{"compound": "orthorhombic MgAg6Zn6", "space_group": "Immm", "system": "(013) surface", "method": "r2SCAN meta-GGA", "E_vac − EF [eV]": 4.2}
{"compound": "rhombohedral AlSbO3", "space_group": "R3m", "system": "(01-15) surface", "method": "DFT-LDA", "specific surface energy [J/m²]": 1.1}
{"compound": "monoclinic Sc4Te5Se", "space_group": "C2/m", "system": "(100) surface", "method": "r2SCAN+rVV10", "E_vac − EF [eV]": 5.0}
{"compound": "hexagonal Sc6RuBi2", "space_group": "P-62m", "method": "r2SCAN meta-GGA", "bulk modulus K [GPa]": 74}
{"compound": "hexagonal Nb2ReMn3", "space_group": "P63/mmc", "system": "(10-10) surface", "method": "r2SCAN meta-GGA", "specific surface energy [J/m²]": 2.3}
{"compound": "rhombohedral LaMo6S8", "space_group": "R-3", "system": "(11-20) surface", "method": "r2SCAN meta-GGA", "remark": "on (11−20), C next to Mo, H to S", "r2SCAN energy of CH4 fragments coadsorbed on neighboring sites [eV]": 0.96}
{"compound": "cubic Ta3MnPt12", "space_group": "Im-3m", "method": "r2SCAN meta-GGA", "cell volume per atom [Å³ per atom]": 16}
{"compound": "orthorhombic Cd3TeSe2", "space_group": "Imm2", "method": "r2SCAN meta-GGA", "calculated E_gap [eV]": 0.9}
{"compound": "tetragonal BaZnBi2", "space_group": "I4/mmm", "method": "GGA-PBEsol", "bulk modulus K [GPa]": 37}
{"compound": "TaTeS", "space_group": "P-3m1", "system": "(0001) surface", "method": "r2SCAN+D4", "specific surface energy [J/m²]": 0.1}
{"compound": "MnGa4Al", "space_group": "I4/mcm", "method": "r2SCAN meta-GGA", "average formation energy E_f for a vacancy set [eV]": 0.77}
{"compound": "Ni2SiP", "space_group": "Pbca", "method": "r2SCAN meta-GGA", "calculated density [g/cm^3]": 5.96, "formation energy with respect to competing phases [meV/atom]": 23, "cohesive energy per atom [eV/atom]": 4.80, "N(EF) [per eV per atom]": 0.35}
{"compound": "CsSCN", "space_group": "Pnma", "system": "(100) surface", "method": "r2SCAN meta-GGA", "specific surface energy [J/m²]": 0.1}
{"compound": "Zn11BeW12O48", "space_group": "C2", "method": "r2SCANh", "calculated SOC-corrected band gap [eV]": 4.22, "calculated density [g/cm^3]": 7.89, "formation energy with respect to competing phases [meV/atom]": 19}
{"compound": "rhombohedral VMo2C2", "space_group": "R-3m", "method": "the RPA on formation and cohesion (on r2SCAN's orbitals)", "energy of formation from the elements within the RPA [eV/atom]": -0.25}
{"compound": "pyrochlore Mn2Sb2O7", "method": "r2SCAN meta-GGA", "largest atomic magnetic moment [Bohr magnetons]": 4.28, "spontaneous magnetization [T]": 0.00, "min(E_non-FM) − EFM [meV per magnetic atom]": -13}